DFT results

With r2SCAN+rVV10, we obtain for the reaction Si3H8(g) → Si3H7* + H* (dissociative adsorption) at the two atoms of one dimer (bare Si and bare Si) on bare silicon (001) wafer surface, 2×1 reconstructed (2.36 nm² cell) (remark: not checked against measurements) an adsorption energy before reaction (negative if bound) of -0.78 eV and a reaction energy (from the separated reactants to the product) of -2.69 eV.
With r2SCAN+rVV10, we obtain for the reaction O-Hf(NEtMe)3* + tBuOH → O-Hf(NEtMe)2(OtBu)* + HNEtMe (co-reactant's ligand exchange; following O-H* + Hf(NEtMe)4 → O-Hf(NEtMe)3* + HNEtMe; the grafted Hf is bonded to one O and one OH of the surface) on α-cristobalite SiO2(101) surface with a single-silanol density of 4.9 nm⁻² (1.63 nm² cell) (remark: not checked against measurements) an adsorption energy before reaction (negative if bound) of -0.93 eV, a reaction energy (from the separated reactants to the separated products) of -0.56 eV, a reaction energy (from the separated reactants to the separated products, at the best site found) of -0.82 eV, a reaction energy (from the separated reactants to the adsorbed products, before desorption) of -1.39 eV and a desorption energy of the gaseous product of 0.83 eV.